{"formula": "low-density a-InGaZnO₄ (ρ = 4.75 g/cm³)", "case": "O atom (bonded to 1 Ga and 2 Zn; 2.69 Å from the defect) at an O vacancy holding one H (charge +1; as H on metal; the missing O was bonded to 2 In and 1 Ga; nearest metals Ga at 1.9 Å, In at 2.4 Å, In at 2.9 Å, Zn at 3.3 Å and Zn at 4.0 Å)", "xc": "r²SCAN", "remark": "not checked against measurements; a learned potential made the glass; without the cell's charged background, about 0.2 eV higher per unit of positive charge; with the core hole its sign may differ", "O 1s binding energy shift in the initial-state approximation, relative to the O mean in the pristine film [eV]": -0.51, "initial-state O 1s core-level binding energy shift relative to the same atom in the defect-free structure [eV]": -0.39}
{"formula": "monoclinic HfO2", "sg": "P21/c", "case": "Sr on Hf's site, net spin 2 μB at charge +2 and 1 μB at charge +1, in a metastable form at charge +2", "xc": "HISS", "remark": "from an extrapolated curve; such values missed their lab check", "E(q = +2, R_eq of q = +1) − E(q = +2, R_eq of q = +2) [eV]": 1.38, "Huang–Rhys factor S for relaxation in charge state +2 from the geometry of charge state +1": 45}
{"formula": "the reaction Ru(tmm)* + O* → Ru(CH2C(CH)CH2)* + OH* on Ru(10-15)", "case": "tmm: trimethylenemethane", "xc": "rev-vdW-DF2", "length of the breaking C-H bond in the transition state [angstrom]": 1.53, "H-O bond length in the transition state (forming bond) [angstrom]": 1.22, "rigid-slab imaginary frequency at the first-order saddle point, given as a positive number [cm^-1]": 1490, "net Bader charge of the adsorbate at the transition state [e]": -1.09, "zero-point energy contribution to the forward activation barrier [eV]": -0.14}
{"formula": "α-quartz SiO2(10-10) with 7.6 vicinal silanols per nm²", "case": "surface Si atom (bonded to 4 O; 1.3 Å below the surface's top heavy atom; one of 10 alike)", "xc": "r2SCAN+rVV10", "length of the shortest silicon–oxygen bond [angstrom]": 1.61, "maximum Si–O bond length [angstrom]": 1.62}
{"formula": "Si(100)-(2×1), with one Cl on each dimer atom", "case": "reaction Ru(dmbd)(CO)3 → Ru(dmbd)(CO)2* + CO (Ru(dmbd)(CO)3 = tricarbonyl(2,3-dimethylbutadiene)ruthenium), 1.18 nm² cell, gas at 10 Pa", "xc": "transition-state theory on rev-vdW-DF2//r2SCAN+rVV10", "remark": "this method missed its lab check on sticking probabilities; the saddle may be that of another motion", "lg(r_net / s⁻¹) per site, competing pathways excluded, T = 150 °C": -16.6, "lg(r_net / s⁻¹) per site, competing pathways excluded, T = 250 °C": -13.4, "lg(r_net / s⁻¹) per site, competing pathways excluded, T = 350 °C": -11.2, "lg(r_net / s⁻¹) per site, competing pathways excluded, T = 450 °C": -9.6}